Calculated properties

F occupying the oxygen site in underdense a-InGaZnO4 (ρ = 5.53 g cm⁻³), nearest neighbors of the original O atom: Zn (1.82 Å), Ga (1.90 Å), In (2.21 Å), In (2.49 Å)
functional: DFT (r2SCAN)
remark: a learned potential made the glass; not checked against measurements; one site in one model
Fermi level, counted upwards from the conduction band minimum, at which the ion takes two electrons and parts into a neutral O vacancy and a distant ion (charge +1): 0.45 eV

F_O in amorphous Ga-Zn oxide (Ga:Zn = 1:1), at an O site with original bond lengths of 1.84 and 1.86 Å (Ga–O) and 1.94 Å (Zn–O)
functional: HSE06 (relaxed in HSE06)
remark: a learned potential made the glass; not checked against measurements; one site in one model
Fermi level, counted upwards from the conduction band minimum, at which the ion takes two electrons and parts into a neutral O vacancy and a distant ion (charge +1): 0.07 eV